First-principles data

CsBaAsSe4 (Pnma), (210) surface; r²SCAN+rVV10; surface energy γ 0.31 J/m²
VNbB₂ (Amm2), (111) slab; DFT-r2SCAN; surface energy γ 3.22 J/m²
CaSn2S2 (P-3m1), (01-11) surface; r²SCAN+rVV10; surface energy γ 0.47 J/m²
Tm₅S₇ (C2/m), (001) slab; r²SCAN+rVV10; surface energy γ 0.73 J/m²